tetragonal intermetallic Mn3Co3Pt2 (P4mm, tetragonal) (+1% biaxial strain in the (001) plane) was studied in DFT-LDA (remark: not the ground state), where its calculated E_g equals 0.00 eV. A 2D sheet of ScBiSb2Te6 (+0.5% biaxial strain in its plane) was studied in GGA-PBEsol (remark: doubtful), where its E_vac − E_CBM equals 4.06 eV. orthorhombic intermetallic ScTaAl2 (Pmn2_1, orthorhombic) was studied in LAK, where its D(E) averaged from about 0.2 eV below to about 0.2 eV above E_F equals 0.537 states/eV per atom. Within GGA-PBEsol, AlFeCo2 (P4/mmm) is found to have a total magnetic moment per atom of 1.20 Bohr magnetons per atom. Measurements on AlFeCo2 (Heusler, Fm-3m) find a saturation moment per atom of 1.3 μB.